With r2SCAN+D3(BJ), we obtain for P substituting for N (site 2 of 8) in InAl7N8 in Pm (1 in 16) a computed max. energy gap near E_F of 2.430 eV and a computed energy gap between occupied and unoccupied states of 2.430 eV. With r2SCAN+SOC, we obtain for In substituting for Si in PtPdSi in P4/nmm (1 in 8) an average DOS within approximately ±0.4 eV of the Fermi level of 0.152 states/eV per atom. With HSE, we obtain for a (100)-oriented surface of YLaMg in I4mm (5.6 Å slab) (remark: doubtful: it includes the strain energy of another functional's geometry) a γ_surf of 0.9 J m⁻². Calculations on Zr3HfS4Se4 in P1 with HSE06+D3(BJ) yield a computed max. energy gap near E_F of 0.890 eV and a computed energy gap between occupied and unoccupied states of 0.890 eV. Calculations on AgBF4 in Cmcm with LAK yield a computed max. energy gap near E_F of 3.436 eV and a computed energy gap between occupied and unoccupied states of 3.436 eV. Calculations on a (100)-oriented surface of Pd3Pt4 in Immm (6.9 Å slab) with GGA-PBEsol yield a γ_surf of 2.2 J m⁻². With r²SCAN, we obtain for neutral Sb on the Pd site (Sb_Pd) (4-fold site) in Pd3TiCa2Sb4 in P-4m2 (30-site supercell) an average outward breathing displacement of the defect's nearest neighbours of 0.355 Å and a maximum host-atom displacement Δr_max of 0.364 Å. With GGA-PBEsol, we obtain for AuMoZr2 in P4/mmm an elastic-constant Debye temperature T_D of 246.9 K. Calculations on a (110)-oriented surface of Zr3Te in P4/mmm (5.2 Å slab) with HSE yield a computed band-gap energy of 0.0 eV. Calculations on a neutral Au-on-Ge antisite (next to 2 Au and 1 Ge) in Ba4Au5Ge3 in Cm (36-atom cell, from the pure elements) with GGA-PBEsol yield an E_form of 0.3 eV. Calculations on Pb3Sn2SSe4 in I4/mmm with GGA-PBEsol yield an incompressibility of 56 GPa. With HISS, we obtain for a freestanding sheet of Mn2GeBr6 in C2/m (number of layers: 1) a magnetic moment per atom of 1.1 μB/atom. Calculations on the (110) surface of Cs2TcBr6 in Fm-3m (7.4 Å film) with GGA-PBEsol yield a γ_surf of 0.1 J m⁻². Calculations on a thin film exposing the (110) face of Zn2Pt3V (~8 Å thick ({110} of the parent tetragonal lattice), outermost Pt replaced by Pd) with GGA-PBEsol yield a work function φ of 4.6 eV. Calculations on a (111)-oriented surface of CrV in Fd-3m (16.6 Å slab) with r²SCAN yield a work function φ of 4.1 eV. With r²SCAN, we obtain for AcCN2F in P21/m a closest atom–atom distance of 1.227 Å. Calculations on MoTa3Hf4Ge4 in Pm with r²SCAN yield a computed band-gap energy of 0.0 eV. With DFT-LDA, we obtain for a freestanding sheet of SbAt3 in R-3 (layer count 3) a CBM depth below vacuum of 4.3 eV. With optPBE-vdW, we obtain for substitutional As on the O site (As_O) in AlBaBO3F2 in P-62c (1/18 substitution) (remark: doubtful: it includes the strain energy of another functional's geometry) a substitution energy E_sub of 8.5 eV. With HSE, we obtain for Fr2Te3 in Cmc21 a volume of 50 Å^3/atom. Calculations on substitutional Nb on the Mg site (Nb_Mg) in magnesium oxide (MgO) in Fm-3m (with 6.25% niobium) with AM05 yield a total magnetization of the cell of 3 μ_B and a max. atomic spin moment m_s of 2.206 μ_B. Calculations on substitutional Y on the Mg site (Y_Mg) in chalcopyrite magnesium silicon phosphide (1/10 substitution) with GGA-PBEsol yield a substitution energy E_sub of 0.2 eV. Calculations on a (10-10)-oriented surface of Al3NiSc3Si2 in P-62m (5.7 Å slab) with HISS (remark: doubtful: it includes the strain energy of another functional's geometry) yield a γ_surf of 1.5 J m⁻². With SOGGA, we obtain for a sheet of Ge6SnSe8 in R-3 (1 layer) a CBM depth below vacuum of 4.7 eV.